Simulation summary

Task: estimate the HSE06 result for WC-type molybdenum mononitride ([1-100], [11-20] shear strain component = +2.25%).
Answer: density of states within about 0.2 eV of the Fermi energy 0.441 states/eV per atom, mean magnitude of the group velocity on the Fermi surface 7.741 10⁵ m/s, total energy per atom referenced to zero strain 3.784 meV atom⁻¹ and shear component of the stress tensor 5.517 GPa

Q: What does PBEsol+D3(BJ) give for tetragonal strontium acetylide (-4.5% equibiaxial strain in (001))?
A: The computed band gap is 0.8 eV.

Task: estimate the N12 result for ordered Hf0.5Zr0.5As0.5P0.5 (No. 160).
Answer: density of states within about 0.4 eV of the Fermi energy 0.193 states/eV per atom

Q: What does PET-OMAD-S (machine-learned potential) give for Cu2AlTlSe4 (I-4) (remark: without LO-TO splitting)?
A: The ω_max(Γ) is 329 cm^-1.

Task: estimate the HSE06 result for InB4PSb4 (No. 82).
Answer: density ρ 5.963 g/cm³, mean nearest-neighbour distance 2.194 Å, lattice parameter a 8.398 Å, cell parameter along the c axis 5.339 Å and average nearest-neighbor distance at the 4-coordinate B site 2.242 Å

Q: What does LDA give for rubidium silver telluride (RbAg3Te2) (No. 164) (remark: doubtful: it relaxed to a cell whose proportions differ from the given one's by over 8%)?
A: The Debye temperature (elastic) is 151.8 K.

Task: estimate the WC result for intermetallic Zr2TiAg (No. 123) (at the lattice parameters of Zr2TiCu).
Answer: density of states within about 0.2 eV of the Fermi energy 0.746 states/eV per atom

Task: estimate the rVV10 result for lanthanum platinum iodide (LaPtI) (No. 164).
Answer: V/N 33 Å3/atom

Q: What does PBEsol give for lanthanum rhodium zinc carbide (La2RhZnC) (No. 123)?
A: The second-order elastic constant C33 is 305.5 GPa, the second-order elastic constant C44 is 27.97 GPa, the unscreened plasma energy averaged over polarisation directions is 4.393 eV, the ωp (basal plane) is 3.940 eV, the Drude plasma energy ħω_p along the c axis is 5.180 eV and the ρ × λ (directional average) is 13.49 10⁻¹⁶ Ω m².

Q: What does mBEEF give for PbSi2CGe2 (No. 156) (+3% biaxial strain in (11-20), no Poisson relaxation)?
A: The density of states within about 0.2 eV of the Fermi energy is 0.047 states/eV per atom, the total energy per atom referenced to zero strain is 20.34 meV atom⁻¹ and the half-trace of the in-plane stress tensor (compression negative) is 5.297 GPa.

Task: estimate the PET-MAD-S 1.6 (machine-learned potential) result for intermetallic TiTaNbIr (No. 216) (-1.5% equibiaxial strain in (001)).
Answer: total energy per atom referenced to zero strain 6.982 meV atom⁻¹ and half-trace of the in-plane stress tensor (compression negative) -4.671 GPa

Task: estimate the HISS result for PbHg4Se2Te3 (I-4m2).
Answer: computed smallest valence-to-conduction band gap at the same k-point 0.719 eV and direction-averaged hole mass mh (harmonic mean) 0.177 m_0

Task: estimate the PET-OMat-S (machine-learned potential) result for ordered In0.6Ga0.2Al0.2P (No. 8).
Answer: bulk elastic modulus 66 GPa

Q: What does HSE06 give for Mg2Sc2Ni (I4/mmm) (-2% biaxial strain in the (001) plane)?
A: The density of states within about 0.2 eV of the Fermi energy is 0.424 states/eV per atom.

Task: estimate the v2-sregTM result for PtTiS3Te (No. 156) (at the lattice parameters of ZrPtS3Te).
Answer: computed band gap 0.0 eV

Q: What does EAM (force field) give for intermetallic Ti3W5 (No. 229)?
A: The isotropic aggregate VP is 5.305 km/s, the shear sound speed (polycrystalline) is 2.859 km/s and the Debye temperature (elastic) is 373.7 K.